Formula & Method & θ$_O$ [ML] \\
\hline
O/Pt(1 ML)/Ru(0001) (10 L O$_2$ dosed at 450 K) & kinetic Monte Carlo on PET-MAD (a learned potential) & 0.37 \\
O/Pt(1 ML)/Ir(111) (10 L O$_2$ dosed at 450 K) & kinetic Monte Carlo on PET-MAD (a learned potential) & 0.43 \\
oxygen adsorbed on W(110) after dosing 100 L O$_2$ at 350 K & kinetic Monte Carlo on the mean of r²SCAN and BEEF-vdW & 0.98 \\
oxygen adsorbed on Pt(111) after dosing 3 L O$_2$ at 350 K & kinetic Monte Carlo on PET-MAD (a learned potential) & 0.41 \\